Simulation summary

## InAlP$_2$:C (P-4m2, [C] = 6.8×10²⁰ cm⁻³, 6.25% of In sites), chemically ordered alloy, supercell of neutral dopants, lattice constants from undoped r2SCAN, m dopant site, SOC not included
TASK on r2SCAN geometries results
remark: not checked against measurements; another form is close in energy, and other methods may prefer it
computed mean energy of the second-lowest minority-spin in-gap impurity band relative to the VBM: 2.44 eV
computed E$_{bottom}$ of the second-lowest minority-spin in-gap impurity band measured from the VBM: 2.18 eV
computed E$_{top}$ of the second-lowest minority-spin gap impurity band, referenced to E$_V$: 2.54 eV
band filling of the second-lowest minority-channel impurity band inside the gap: 0.0 %
C share of the second-lowest minority-spin impurity band in the gap: 14 %
site-projected weight on the neighbors of C (second in-gap impurity band from the bottom, minority spin): 26 %

## 1.3×10²¹ cm⁻³ Be-doped SiC (polytype 4H, P63mc, C-site dopant fraction 2.78%), uncharged dopants in a regular array, each on a quasi-cubic site next to 4 silicon atoms, r2SCAN lattice as before doping, 3m symmetry at the dopant, SOC ignored
r2SCAN results
remark: not checked against measurements; another form is close in energy, and other methods may prefer it; the valence band edge is ill-defined
computed mean energy of the second-lowest minority-spin in-gap impurity band relative to the VBM: 1.22 eV
computed E$_{bottom}$ of the second-lowest minority-spin in-gap impurity band measured from the VBM: 0.89 eV
computed E$_{top}$ of the second-lowest minority-spin gap impurity band, referenced to E$_V$: 1.91 eV
band filling of the second-lowest minority-channel impurity band inside the gap: 9 %
Be share of the second-lowest minority-spin impurity band in the gap: 25 %
site-projected weight on the neighbors of Be (second in-gap impurity band from the bottom, minority spin): 35 %